First-principles data

hexagonal NbN(101̄0) on CdGeAs₂(100)
functional: r²SCAN+rVV10
remark: this method failed a lab check: work of separation
interfacial work of separation: 0.849 J/m^2

P4/mmm NbIr(110) on F-43m AlP(110)
functional: r²SCAN+rVV10
remark: this method failed a lab check: work of separation
interfacial work of separation: 2.93 J/m^2

Th₃N₄(0001) on CuInS₂(101)
functional: r²SCAN+rVV10
interfacial work of separation: 0.894 J/m^2
minimum distance across the interface d_min: 2.15 Å
interface dipole: -1.15 eV

PbS(111) on UO₂F₂(0001)
functional: r²SCAN+rVV10
interfacial work of separation: 0.370 J/m^2
minimum distance across the interface d_min: 2.96 Å
interface dipole: -2.41 eV

SrZnO₂(001) on SrY₂O₄(100)
functional: r²SCAN+rVV10
interfacial work of separation: 1.29 J/m^2
minimum distance across the interface d_min: 2.24 Å
interface dipole: 1.64 eV

Ni(110) on trigonal GeO₂(101̄1)
functional: r²SCAN+rVV10
remark: this method failed a lab check: work of separation
interfacial work of separation: 2.00 J/m^2

I41/amd Sn(101) on Cmcm NiB(010), fit 2
functional: r²SCAN+rVV10
interfacial work of separation: 1.77 J/m^2
minimum distance across the interface d_min: 2.54 Å
ΔΦ (Sn relative to NiB): -0.836 eV

P41212 Ti5Si4(100) on P-3m1 PtTe2(0001)
functional: r²SCAN+rVV10
interfacial work of separation: 1.74 J/m^2
minimum distance across the interface d_min: 2.54 Å
ΔΦ (Ti₅Si₄ relative to PtTe₂): -0.565 eV